Simulation summary

Task: estimate the r2SCAN with HSE06 band edges result for interstitial indium in CrVO4-type InPO$_4$ (in the growth that favours it most) (remark: further charges may be stable).
Answer: formation energy for E$_F$ in the middle of the band gap 0.58 eV

Task: estimate the r2SCAN with HSE06 band edges result for Sb on Ti's site in ScTiSbO6 (P-31c) (in the growth that favours it most) (remark: further charges may be stable).
Answer: formation energy for E$_F$ in the middle of the band gap -0.79 eV

Q: What does r2SCAN with HSE06 band edges give for an aluminum atom occupying a hafnium lattice site in rutile HfO$_2$ (in the growth that favours it most)?
A: The formation energy for E$_F$ in the middle of the band gap is 0.50 eV.

Q: What does r2SCAN with HSE06 band edges give for an yttrium atom occupying a barium lattice site in B8 BaO (in the growth that favours it most) (remark: further charges may be stable)?
A: The formation energy for E$_F$ in the middle of the band gap is -0.56 eV.